At the GGA-PBE level, Ba2TiTaO6 (space group P4/mmm) shows a formation energy per atom of -3.05 eV/atom.
At the PET-OMat-S (machine-learned potential) level, Ge5S4Se (space group I4/mmm) shows a formation energy per atom of -0.20 eV/atom.
According to GGA-PBE, BeZn2S2Se (space group #156) has a formation energy per atom of -0.77 eV/atom.
According to PBE+D3, phenacite-type trigermanium tetranitride has a formation energy per atom of -0.05 eV/atom. Experimentally, Ge3N4 (phase not stated) has a formation enthalpy of -63 kJ/mol.
At the PBE+rVV10L level, CoNi3Ge2Si2 (space group P4mm) (remark: doubtful: it includes the strain energy of another functional's geometry) shows a formation energy per atom of -0.33 eV/atom.
According to PET-OMAD-S+D3(BJ) (machine-learned potential), ordered AlSe0.25S0.75 (space group #156) has a formation energy per atom of -0.82 eV/atom.
According to r2SCAN+rVV10, TiSn3Se8 (space group #164) (remark: doubtful: it includes the strain energy of another functional's geometry) has a formation energy per atom of -0.64 eV/atom.
According to PET-OMAD-S (machine-learned potential), TaNbVN3 (space group #156) has a formation energy per atom of -1.33 eV/atom.
According to AM05, YSc6AlN8 (space group #6) (remark: doubtful: it includes the strain energy of another functional's geometry) has a formation energy per atom of -1.99 eV/atom.
At the r²SCAN level, CuBSe2 (space group P3m1) (remark: doubtful: it includes the strain energy of another functional's geometry) shows a formation energy per atom of 0.05 eV/atom.
According to PET-OMat-S (machine-learned potential), PtNiAs (space group #129) has a formation energy per atom of -0.17 eV/atom.
At the SCAN level, Ru2IrNiSi8 (space group P2/m) (remark: doubtful: it includes the strain energy of another functional's geometry) shows a formation energy per atom of -0.40 eV/atom.
According to optB86b-vdW, CoCu (space group #187) has a formation energy per atom of 0.16 eV/atom.
According to r2SCAN+D3(BJ), La2Ag3Cu3Al4 (space group #38) (remark: doubtful: it includes the strain energy of another functional's geometry) has a formation energy per atom of -0.34 eV/atom.
According to PBE+D3(BJ), Ti2P2As3Cl3 (space group Cm) has a formation energy per atom of -0.58 eV/atom.
At the GGA-PBEsol level, MgAu2SnSe4 (space group C2/m) (remark: doubtful: it includes the strain energy of another functional's geometry) shows a formation energy per atom of -0.33 eV/atom.
According to GGA-PBEsol, ordered Nb0.5Ta0.5Ga3 (space group #12) has a formation energy per atom of -0.31 eV/atom.
At the GGA-PBEsol level, RbCoPBr (space group #9) shows a formation energy per atom of -0.52 eV/atom.
At the optB88-vdW level, TiPd2Ir (space group #225) (remark: doubtful: it includes the strain energy of another functional's geometry) shows a formation energy per atom of -0.21 eV/atom.
At the revTPSS level, ordered LuSb0.75P0.25 (space group #221) shows a formation energy per atom of -1.14 eV/atom.
According to PET-OMat-S (machine-learned potential), AlB2N3 (space group #38) (remark: doubtful: it includes the strain energy of another functional's geometry) has a formation energy per atom of -0.73 eV/atom.
According to WC, cubic Ba2BiTaO6 (space group Fm-3m) (remark: doubtful: it includes the strain energy of another functional's geometry) has a formation energy per atom of -2.57 eV/atom.
At the GGA-PBEsol level, EuSiN2 (space group #156) shows a formation energy per atom of -0.81 eV/atom.
At the LDA level, InGaAsSb (space group #25) shows a formation energy per atom of -0.16 eV/atom.
At the GGA-PBE level, PbCdSSe (space group P3m1) shows a formation energy per atom of -0.49 eV/atom.
According to GGA-PBEsol, calcium metatantalate (space group #136) has a formation energy per atom of -3.04 eV/atom.
At the r²SCAN level, tin(IV) oxide (space group #122) (remark: doubtful: it includes the strain energy of another functional's geometry) shows a formation energy per atom of -1.43 eV/atom. In the lab, SnO2 (rutile, P42/mnm) shows a formation enthalpy of -138.8 kcal/mol.
At the RPBE level, ZrVC2 (space group #123) shows a formation energy per atom of -0.51 eV/atom.
According to PBE+D3(BJ), CuInSSe (space group #160) (remark: doubtful: it includes the strain energy of another functional's geometry) has a formation energy per atom of -0.35 eV/atom.
According to MACE-MPA-0 (machine-learned potential), AlGa2N3 (space group Fmm2) (remark: doubtful: it includes the strain energy of another functional's geometry) has a formation energy per atom of -0.42 eV/atom.
According to MACE-MPA-0 (machine-learned potential), InB3N4 (space group #187) (remark: doubtful: it includes the strain energy of another functional's geometry) has a formation energy per atom of 0.95 eV/atom.
At the MACE-MPA-0 (machine-learned potential) level, CaScSi (space group #129) shows a formation energy per atom of -0.51 eV/atom.